Ga3RhSr (space group I4mm), (100) slab, 13.0 Å film by HSEsol => N(E) within ~0.2 eV of EF 0.437 states/eV per atom
TiCsO6I (space group P312), (11-20) slab, 5.2 Å film by vdW-DF2 => E_vac − E_VBM 7.11 eV
frankdicksonite (barium fluoride), H_i[0], 24-atom cell by DFT-HSE06 => computed widest DOS gap near the Fermi level EF 5.693 eV, computed energy gap between occupied and unoccupied states 5.693 eV, net μ_spin per cell 1 Bohr magnetons, maximum local spin moment 0.857 Bohr magnetons; vs experiment: undoped BaF2 (cubic fluorite, Fm-3m): band gap 11.0 eV
Ga2MnS2Se2 (space group C2), Si_Ga (site 1 of 2), 1 in 10 by B3LYP => computed widest DOS gap near the Fermi level EF 2.087 eV, net μ_spin per cell 24 Bohr magnetons, maximum local spin moment 4.388 Bohr magnetons